Computed values

We ran r2SCAN+SOC on ordered GaAs₀.₄Sb₀.₆ (space group R3m) and found that its volume is 26.4 Å³ per atom.